Calculated properties

| formula | space group | case | theory | result |
|---|---|---|---|---|
| Rb2KAs | P63/mmc | - | PBEsol | lowest optical phonon frequency at Γ (imaginary shown as negative) 41.85 cm-1 |
| CoCu2Al4 | R-3m | (11-20) surface, 4.1 Å film | r²SCAN | average distance from each atom to its closest neighbor 2.488 Å; slab thickness between the outermost nuclei 2.846 Å; minimum nearest-neighbour distance 2.277 Å |
| orthorhombic RuNiSi | Pnma | - | MACE-MPA-0 (machine-learned potential) | lowest optical phonon frequency at Γ (imaginary shown as negative) 120.3 cm-1 |
| trigonal KPbIrH6 | P3m1 | - | RS-DDH | calculated widest band gap in the vicinity of the Fermi level 3.164 eV; calculated HOMO-LUMO gap 3.164 eV |